PW6B95-D3(BJ)//ωB97X-D3(BJ) run on gas-phase reaction Hf(N(CH3)2)3Cp + HOSiH2OSiH2OH → Hf(OSiH2OSiH2OH)(N(CH3)2)3 + CpH, second reactant: a molecular model of a pair of neighbouring silanols; surface modeled: silica (remark: not checked against measurements; a proton relay through the neighboring OH wasn't searched, and can be far lower; another of the model's groups binds in the highest saddle, which may lie too low) finished: activation enthalpy at 298 K (from separated reactants, singlet path) = 14.4 kJ/mol
rev-vdW-DF2//PBE0-D3(BJ) run on the gas-phase reaction Al(CH3)2Cp → Al(CH3) + cyclo[CH(CH3)CHCHCHCH] (remark: the same calculation in ωB97M-V missed its lab check on main-group barriers) finished: activation enthalpy at 298 K (one step) = 279.9 kJ/mol
ωB97M-V//ωB97X-D3(BJ) run on gas-phase silylation reaction Rh(CH₂CHCH₂)₃ + SiHCl₃ → Rh(CH₂CHCH₂)₂(SiCl₃) + CH₃CHCH₂ (remark: not checked against measurements) finished: activation enthalpy at 298 K (from separated reactants, singlet path) = 25.4 kJ/mol
ωB97M-V//PBE0-D3(BJ) run on the gas-phase reaction As(NEt2)3 + NH3 → As(NH2)(NEt2)2 + HNEt2 (remark: not checked against measurements; the barrier from the reactants' complex may be much higher) finished: activation enthalpy at 298 K (one step, from separated reactants) = 133.5 kJ/mol, Gibbs energy of activation at 298 K and 1 bar (one step, from separated reactants) = 185 kJ/mol, Gibbs energy of activation at 500 K and 1 bar (one step, from separated reactants) = 218 kJ/mol, Gibbs energy of activation at 700 K and 1 bar (one step, from separated reactants) = 250 kJ/mol
ωB97M-V//ωB97X-D3(BJ) run on ligand-exchange pathway from Hf(CH₃O)₄ + Si₂H₆ to HfH(CH₃O)₃ + CH₃OSiH₂SiH₃ in the gas phase (remark: not checked against measurements; the saddle lies below the separated products) finished: activation enthalpy at 298 K (from separated reactants, singlet path) = 32.2 kJ/mol
PBE0-D3(BJ) run on gas-phase reaction Sc(OiPr)3 + H2O → Sc(OH)(OiPr)2 + iPrOH (remark: not checked against measurements; the saddle lies below the separated products; the reactants first form a complex; the barrier from the reactants' complex may be much higher) finished: activation enthalpy at 298 K (one step, from separated reactants) = -78.4 kJ/mol, activation entropy at 298 K and 1 bar (one step, from separated reactants) = -184 J/(mol K)
ωB97M(2)//PBE0-D3(BJ) run on gas-phase reaction TaCl4(OiPr) → TaCl4(OH) + propene (remark: not checked against measurements) finished: activation enthalpy at 298 K (one step) = 147.9 kJ/mol
r²SCAN-D4//PBE0-D3(BJ) run on gas-phase reaction Rh(dmap)3 + NH3 → Rh(NH2)(dmap)2 + Hdmap, dmap: 1-dimethylamino-2-propoxo (remark: not checked against measurements; the saddle lies below the separated products; the reactants first form a complex; the barrier from the reactants' complex may be much higher) finished: activation enthalpy at 298 K (one step, from separated reactants) = -7.7 kJ/mol